The reaction Si-Si + HCl → Si-Cl + H-Si of one molecule with one Si-Si bond in x = 1.5 composition of a-SiOₓ modeled by Si$_{44}$O$_{66}$ (Si–Si bond of 2.42 Å selected to give a low product energy, with 2 O and 2 Si around the attacked Si and 2 O plus 2 Si on the leaving Si, at angles of 102°, 111° and 117° to the bond) was studied in r2SCAN on r2SCAN+rVV10 geometries (remark: barely checked against measurements; the glass is a bond-switching model; other bonds change too; probably about 0.2 eV too low, to judge by coupled cluster on molecules; the highest of 3 saddles), where its transition-state energy (relative to the free gas and the empty glass) equals 1.77 eV and its activation barrier (from the molecule's lowest state beside the bond) equals 1.70 eV.

The reaction W-O + H2O → W-OH + H-O of one molecule with one W-O bond in vitreous WO$_{3}$ (W–O bond length 1.69 Å (typical site), attacked W coordination 5 O, leaving O coordination 1 W) was studied in r2SCAN on r2SCAN+rVV10 geometries (remark: barely checked against measurements; a learned potential made the glass; its cells are open ones, with large voids; probably about 0.2 eV too low, to judge by coupled cluster on molecules; the search is unsure in glasses with a metal; the attacked bond doesn't fully break), where its transition-state energy (relative to the free gas and the empty glass) equals 0.51 eV and its activation barrier (from the molecule's lowest state beside the bond) equals 1.01 eV.